Computed values

[DD-PBE0 on HSE06 geometries] monoclinic ZrO₂, La_Zr, charge 0, spin 1/2, about C1 symmetry, nucleus: Zr with 7 O at 2.04 to 2.26 Å, 3.18 Å from the atom with the most spin (remark: a lower, rearranged state exists; the isotropic part is numerically unsure by about 3 MHz; the isotropic part lacks core polarization): isotropic ⁹¹Zr hyperfine coupling a = 4.17 MHz
[HSE] monoclinic hafnium zirconium oxide HfZrO₄ [Pc], V_O–V_O pair, polar orthorhombic phase, Hf and Zr in alternate (001) planes, charge -1, spin 1/2, on the O site with 2 Hf and 2 Zr at a mean 2.19 Å and the O site with 2 Hf and 2 Zr at a mean 2.19 Å, about C1 symmetry, nucleus: Zr with 6 O at 2.09 to 2.33 Å, 3.44 Å from the atom with the most spin (remark: hardly checked against measurements for such a metal; this charge is never the stable one; much of the isotropic part may be the PAW potential's error; the isotropic part is numerically unsure by about 3 MHz; the orbital term is left out, and may be large; the isotropic part lacks core polarization): isotropic ⁹¹Zr hyperfine coupling a = 12.8 MHz